DFT results

Crystal  Case  Functional  Remark  Hf 4f7/2 core-level shift with respect to the substrate line [eV]
hydroxylated monoclinic (-111) HfO₂ with surface densities of 2.3 × 10¹⁴ cm⁻² terminal OH, 2.3 × 10¹⁴ cm⁻² bridging OH and 2.3 × 10¹⁴ cm⁻² H₂O  surface Hf atom (bonded to 6 O, and to F of the adsorbate; 2.0 Å below the adsorbate-free surface's top heavy atom; one of 2 alike) beside intact adsorbed MoF6, at a coverage of 0.76/nm²  PBEsol ΔSCF on r2SCAN+rVV10 geometries  its lab check passed, but had no case like this; a bond of the surface opens; less sure for a transition metal in a compound  0.25